DFT results

| Compound | Symmetry | System | Theory | Remark | Result |
|---|---|---|---|---|---|
| aluminium nitride (AlN) | - | Ga replacing Al adjacent to H at an interstitial site, charge 0, spin 1/2, about Cs symmetry, nucleus: Al with 4 N at 1.90 to 1.92 Å and 1 H at 1.97 Å, 1.97 Å from the atom with the most spin, mean of 2 alike | hybrid DFT (HSE06) | this charge is never the stable one | quadrupole coupling eQVzz/h of ²⁷Al 2.20 MHz; field-gradient asymmetry η 0.23; net spin on the atom (in its Voronoi cell) 0.004 electrons; net s spin on the atom (in its PAW sphere) -0.002 electrons; net p spin on the atom (in its PAW sphere) -0.003 electrons; net d spin on the atom (in its PAW sphere) 0.007 electrons |
| alpha-Al2O3 | R-3c | La on Al's site next to Zr on Al's site, charge +2, spin 1/2, about C1 symmetry, nucleus: Al with 6 O at 1.77 to 2.24 Å, 2.24 Å from the atom with the most spin | PBEsol on HSE06 geometries | - | quadrupole coupling eQVzz/h of ²⁷Al -8.10 MHz; net spin on the atom (in its Voronoi cell) -0.002 electrons |